* freestanding (100)-oriented Hf₀.₅Zr₀.₅O₂ thin film 6 cation layers thick, cut from the ferroelectric orthorhombic Pca2_1 phase, polarization along the c axis, alternating Hf/Zr layers, coverage of 2 NH₃ per 26 Å² on each surface: r²SCAN+rVV10 (remark: not checked against measurements) cation off-centering with respect to the anion sublattice in the middle of the film, toward the positive face 0.005 angstrom